{"formula": "interfacial diffusion of In at the Rh(111)/α-Al2O3(0001) coincidence interface with Al termination", "case": "matched at 3:1 surface cells, rotated by 30°, Al2O3 strained by -2.2% and -2.2%", "xc": "RPBE", "remark": "the same calculation in r2SCAN missed its lab check; an idealized interface; the cell's two interfaces act on each other across the thin layer", "segregation energy referenced to the solute's lowest-energy site in bulk Rh (negative values favor segregation) [eV]": -0.45}